Computed values

Compound; Symmetry; Functional; Calculated density [g/cm³]; Energy above the convex hull of competing phases [meV per atom]; Cohesive energy of the solid [eV atom⁻¹]; observed
BaSnS2; P2_1/c; r²SCAN; 4.48; -19; 4.31; density 4.65 g/cm³ (monoclinic, calculated from X-ray cell)